DFT results

| formula | space group | case | method | remark | result |
|---|---|---|---|---|---|
| Pb₂ZrNbO₆ | P4/mmm | +3% uniaxial strain along [001], other dimensions held | PW91 | - | electronic density of states near the Fermi level (within about 0.2 eV) 0.342 states/eV per atom |
| Pd2Cu3 | P4/mmm | - | DFT-LDA | doubtful | electronic density of states near the Fermi level (within about 0.2 eV) 0.400 states/eV per atom |
| HfZrN₂ | P4/mmm | - | GGA-PBE | - | average volume per atom 11.9 Å³/atom |
| In₃Ag₅O₄ | Pm | - | GGA-PBEsol | - | average volume per atom 17.3 Å³/atom |
| Ge2SSe | - | sheet, +4% uniaxial strain along a shortest lattice vector, other dimensions held | LAK | doubtful | CBM depth below vacuum 3.23 eV |
| HfSi₂N₄ | Cc | -3.6% uniaxial strain along [100] | r²SCAN | - | average volume per atom 10.5 Å³/atom |
| SrTi₂HfO₆ | R32 | - | GGA-PBE | - | a 5.592 Å; lattice constant c 13.22 Å; ρ 6.371 g/cm^3; mean distance to the closest neighbouring atom 2.027 Å |
| SrAg₂Ga | R3̄m | - | r²SCAN | - | ρ 6.343 g/cm^3; mean distance to the closest neighbouring atom 2.828 Å; a 4.572 Å; lattice constant c 16.19 Å; average Ag-site bond length (6 nearest neighbors) 2.770 Å |
| SnTaSeTe₃ | P3m1 | - | vdW-DF2 | - | average volume per atom 34.0 Å³/atom |
| PbGe₃SeSTe₂ | Pm | - | GGA-PBE | - | average Pb-site bond length (6 nearest neighbors) 3.131 Å |
| Rb2PbGeO4 | C2 | on the lattice of Cs2PbGeO4 | DFT-LDA | doubtful | conduction-band effective mass 1.73 m₀ |
| BAl₅N₅P | P3m1 | +0.8% uniaxial strain along [0001] | PET-OMat-S (machine-learned potential) | - | average volume per atom 11.0 Å³/atom |
| L12 Au3Ni | Pm-3m | at 6 GPa | EAM (force field) | without LO-TO splitting | highest-frequency Γ mode without LO–TO splitting 170 cm-1 |
| CoPtSi2 | P4/mmm | - | GGA-PBEsol | - | average volume per atom 12.3 Å³/atom |
| Pb₂HfTiO₆ | P4/mmm | - | DFT-LDA | - | average volume per atom 12.7 Å³/atom |
| Al3FeCo2Ni2 | I4mm | +1.6% uniaxial strain along [100], other dimensions held | GGA-PBE | - | electronic density of states near the Fermi level (within about 0.2 eV) 0.473 states/eV per atom; spin polarisation in the vicinity of the Fermi level -12.16 %; maximum spin magnetic moment on a single atom 2.789 μB |